Simulation summary

r²SCAN run on Ru4Sb3AsS4 [P1] finished: electron effective mass = 0.88 m_e
rev-vdW-DF2 run on dehydroxylated pyrophyllite (Al2Si4O11) finished: electron effective mass = 0.50 m_e
r²SCAN run on ZrBi3Ag3S8 [R-3m] (remark: doubtful) finished: electron effective mass = 0.27 m_e
GGA-PBEsol run on IrMnZrSi [F-43m] (remark: doubtful) finished: electron effective mass = 1.12 m_e
HLE16 run on rock-salt AlN finished: electron effective mass = 0.42 m_e
GGA-PBEsol run on WMoAgLaO8 [I-4] (remark: doubtful) finished: electron effective mass = 1.95 m_e
GGA-PBEsol run on Yb6O6SeS2 [P-31m] finished: electron effective mass = 0.49 m_e
r²SCAN run on CrAsTe [P213] finished: electron effective mass = 1.66 m_e
HSE06 run on Hg3CdS2Te2 [Amm2] (remark: doubtful: the gap is so narrow that the bands may be inverted) finished: electron effective mass = 0.03 m_e
AM05 run on Al3GaP2Sb2 [Cm] finished: electron effective mass = 0.21 m_e
SCAN run on Bi2Sb2STe5 [Cm] (remark: doubtful: the gap is so narrow that the bands may be inverted) finished: electron effective mass = 0.11 m_e
r²SCAN run on HgCdTl4Si2Te8 [P-42m] finished: electron effective mass = 0.19 m_e
rev-vdW-DF2 run on WMgO4 [C2/c], two-dimensional structure, layer count 1 finished: electron effective mass = 3.13 m_e
r²SCAN+rVV10 run on V3NbO10 [Pm] finished: electron effective mass = 2.59 m_e
r²SCAN+D3(BJ) run on CaS2O6 [R3] (remark: doubtful: two programs disagree under rVV10) finished: electron effective mass = 0.98 m_e
N12 run on HgCaI2 [R-3m] finished: electron effective mass = 1.03 m_e
r²SCAN run on Zn2Mg4S4TeSe [Cm] finished: electron effective mass = 0.23 m_e
GGA-PBEsol run on V4MgCaO10 [Amm2] (remark: doubtful) finished: electron effective mass = 2.50 m_e
GGA-PBEsol run on CdZn2BeSeTe3 [Cm] finished: electron effective mass = 0.14 m_e
r²SCAN run on Bi2Sb6Te9S3 [Pm] finished: electron effective mass = 0.22 m_e
PBEsol+D3 run on Na2SeS [P63mc] finished: electron effective mass = 0.35 m_e
rVV10 run on CoO8Cl2 [R-3] (remark: doubtful: differences from other cells or methods may come from unequal k-meshes, smearings or other settings) finished: electron effective mass = 9.26 m_e
r²SCAN+D3(BJ) run on CrTe2I [C2/m], two-dimensional structure, layer count 2 finished: electron effective mass = 0.52 m_e
r²SCAN+D3(BJ) run on BiSb3P4S4 [P1] finished: electron effective mass = 0.32 m_e